lithium manganese tin oxide Li2MnSnO4 (space group I-4m2) by r2SCAN+U -> net moment 0.00 μB per atom
ScB2C2 (space group Pbam) by PBE -> volume 9.3 Å³ per atom
LaRhSn2 (space group Cmcm) by r2SCAN -> energy of formation -0.84 eV per atom
thallium copper zirconium sulfide TlCuZrS3 (space group Cmcm) by r2SCAN -> calculated least direct gap 0.91 eV
potassium manganese hydride K2MnH6 (space group Fm-3m) by PBE -> calculated band gap 2.73 eV
intermetallic Fe2CoIr (space group P4/mmm) by r2SCAN -> volume 12.5 Å³ per atom
intermetallic NbAl4 (space group P4/nmm) by r2SCAN -> net moment 0.00 μB per atom
BeIn2At4 (space group P2_1) by HSE06 -> calculated least direct gap 2.41 eV
gallium hafnium oxide Ga4HfO8 (space group C2/m) by HSE06 -> net moment 0.00 μB per atom
CrSi2 (space group P6422) by r2SCAN -> density 5.17 g/cm³, energy above competing phases 21 meV/atom, cohesive energy 4.52 eV/atom [expt.: density 4910 kg/m³ (C40)]
intermetallic Mn2CuGa (space group P4/nmm) by PET-OMat, harmonic (on a structure that the potential relaxed and DFT didn't) -> lowest optical phonon at Γ (negative if imaginary) by a learned potential 77 cm⁻¹, highest phonon at Γ without the LO shift by a learned potential 253 cm⁻¹, lowest phonon among the waves that double the cell (negative if imaginary) by a learned potential 59 cm⁻¹, most imaginary phonon (negative, or 0 if there is none) by a learned potential 0 cm⁻¹, top of the phonon spectrum by a learned potential 269 cm⁻¹, mean phonon frequency by a learned potential 162 cm⁻¹
sodium strontium gadolinium telluride NaSr2GdTe4 (space group I4/mmm) by r2SCAN -> net moment 0.00 μB per atom
vanadium nickel phosphide VNiP (space group Pnma) by r2SCAN -> largest atomic moment 1.28 μB, magnetisation 0.00 T, size of the spin polarisation at Fermi level 0.0 %, lead of parallel spins over the best other order -39 meV per magnetic atom
sodium copper cobalt fluoride Na2CuCoF6 (space group P1) by r2SCAN -> bipolar splitting 0.33 eV
CsZnAsSe4 (space group I222) by r2SCAN -> net moment 0.00 μB per atom
cesium barium nickel oxide CsBaNiO3 (space group P2_1/m) by r2SCAN+U -> density 5.29 g/cm³, energy above competing phases 34 meV/atom
potassium nickel germanide KNi2Ge2 (space group I4/mmm) by r2SCAN -> bulk modulus 30 GPa
manganese palladium germanide Mn3Pd3Ge2 (space group P-62m) by r2SCAN -> calculated band gap 0.00 eV
ScZrPd (space group I4mm) by r2SCAN -> density 6.76 g/cm³, energy above competing phases 117 meV/atom, cohesive energy 5.09 eV/atom, states at Fermi level 0.88 per eV per atom
barium aluminum silicide Ba2AlSi3 (space group R32) by r2SCAN -> calculated band gap 0.00 eV
Tl3Bi2O4Br3 (space group P4/mmm) by r2SCAN+rVV10 -> net moment 0.00 μB per atom
WGe2 (space group I4/mmm) by r2SCAN -> density 12.10 g/cm³, energy above competing phases 127 meV/atom, cohesive energy 5.12 eV/atom, states at Fermi level 0.19 per eV per atom [expt.: density 12.1 g/cm³ (MoSi2 type, X-ray density, Ge-rich limit of homogeneity range, X-ray powder diffraction)]
TlCl3 (space group C2/c) by r2SCAN -> calculated least direct gap 2.35 eV
ordered Hg0.5Cd0.5Al2O4 (space group F-43m) by r2SCAN -> energy of formation -2.54 eV per atom